PBEsol run on MgZn2WN4 (I-42m) finished: bulk modulus = 149 GPa
PBEsol run on Ta2Ni3 (P4/nmm) finished: bulk modulus = 234 GPa
r²SCAN run on Nb3Co (Pm-3n) finished: bulk modulus = 203 GPa
r²SCAN run on Mn3FePdNi5 (Pmm2) (remark: doubtful: it relaxed to a cell whose proportions differ from the given one's by over 8%) finished: bulk modulus = 166 GPa
PBEsol run on V2CoNi5 (I4/mmm) finished: bulk modulus = 244 GPa
PBEsol run on Cs4K4Te3Se (I4mm) finished: bulk modulus = 14 GPa
PET-OMat-S (machine-learned potential) run on ordered Hf1.5Zr1.5AlC (Cm) finished: bulk modulus = 132 GPa
PET-MAD-S 1.6+D3(BJ) (machine-learned potential) run on Po6Bi2As4Se3 (C2/m) finished: bulk modulus = 24 GPa
PET-OMAD-S (machine-learned potential) run on ordered KI0.75Cl0.25 (Pm-3m) finished: bulk modulus = 14 GPa
PBEsol run on SrCaSi (P4/nmm) finished: bulk modulus = 35 GPa
SevenNet-l3i5 (machine-learned potential) run on ZrTiNb2Ni4Si8 (I4mm) finished: bulk modulus = 181 GPa
PBEsol run on Pt3Cu2 (P-3m1) finished: bulk modulus = 240 GPa
PBEsol run on Ta7Mo (Cmmm) finished: bulk modulus = 216 GPa
Stillinger-Weber (force field) run on CdHg4SeSTe3 (Pm) finished: bulk modulus = 48 GPa
PBEsol run on Mg2PtAg3O6 (C2/m) finished: bulk modulus = 126 GPa
PET-OMAD-S (machine-learned potential) run on BaSbAsP (Cm) finished: bulk modulus = 36 GPa